Computed values

SiC (Cm) / PW91 (remark: doubtful: it includes the strain energy of another functional's geometry) / formation energy: 0.45 eV/atom; vs expt.: SiC (cubic, beta, F-43m): formation enthalpy -65.3 kJ/mol (298.15 K)
K3Li3Bi2 (P-6m2) / MACE-MPA-0 (machine-learned potential) / formation energy: -0.27 eV/atom
HfMo2WN2 (P4mm) / PET-OMat-S (machine-learned potential) / formation energy: -0.63 eV/atom
CaSnBi$_{2}$ (P4/mmm) / LAK (remark: doubtful: it includes the strain energy of another functional's geometry) / formation energy: -0.18 eV/atom